First-principles data

Task: estimate the HSE06 result for CaAuNiGe2 in #119.
Answer: volume 18.5 Å³ per atom

Task: estimate the r2SCAN result for NiAs-type BaO in P63/mmc (-2% biaxial strain in the (11-20) plane).
Answer: volume 20.1 Å³ per atom

Task: estimate the TM result for Zr3PtNi2Zn3 in #189.
Answer: calculated band gap 0.00 eV

Q: What does HSE06+BSE give for YScAs2O8 in #119?
A: The binding energy of the lowest direct exciton is 0.952 eV and the refractive index at 589 nm with excitons is 1.930.

Q: What does optB88-vdW give for stannite-type copper manganese tin selenide ((001)-plane biaxial strain: +2%)?
A: The net moment is 0.61 μB per atom.

Task: estimate the PBEsol result for Na2PbGeTeSe3 in #8.
Answer: longitudinal speed of sound in a polycrystal 2.564 km/s, transverse speed of sound in a polycrystal 1.084 km/s and elastic Debye temperature 123.3 K

Q: What does PBEsol give for Sr2AgAuPSb in #8?
A: The volume is 25.0 Å³ per atom.

Q: What does HSE06 give for Sr2PtP in #38?
A: The transverse speed of sound in a polycrystal is 2.029 km/s and the elastic Debye temperature is 225.8 K.

Task: estimate the mBJ result for ordered Cd0.6Zn0.4S0.8Se0.2 in #160.
Answer: calculated band gap 2.19 eV

Task: estimate the LDA result for ordered Sr0.5Ca0.5RuSi0.25Ge0.75 in #107 ((001)-plane biaxial strain: +0.8%).
Answer: density of states within about 0.4 eV of the Fermi level 0.437 states/eV per atom

Q: What does MACE-MPA-0 (machine-learned potential) give for Ge3Pb3C2 in #160?
A: The energy of formation is 0.57 eV per atom.

Task: estimate the PBEsol result for Hf4AgZn in #123.
Answer: bulk modulus 121 GPa